DFT results

Formula & Symmetry & Theory & Result \\
\hline
AlGa4RhY & P4/mmm & r2SCAN meta-GGA & EFG tensor eigenvalue Vzz for Al 1.21 ×10²¹ V/m²; ηQ(Al) 0.00; absolute value of the nuclear quadrupole coupling constant of aluminum 4.28 MHz; highest-frequency Al NQR line 1.28 MHz \\
Li2Mn3NiO8 & P4_332 & r²SCAN+U & bulk modulus B 138 GPa \\
BaLa2S4 & Pnma & r²SCAN+SOC & hole-band spin splitting 0.00 meV; spin-splitting coefficient αVB 0.00 eV Å; spin splitting of the conduction band 0.00 meV; coefficient α of the linear-in-k spin splitting in the conduction band 0.00 eV Å \\
Al2O8Sr3Zr & P-3m1 & r²SCAN shifted to the HSE06 gap & optical absorption edge at 1 μm⁻¹ (direct transitions only) 5.17 eV; theoretical absorption onset energy minus bandgap 0.11 eV; optical absorption edge at 10 μm⁻¹ (direct transitions only) 5.83 eV; direct absorption coefficient at 589 nm 0.00 per μm; ideal solar cell efficiency η (thickness L = 0.5 μm, direct absorption) 0.0 % \\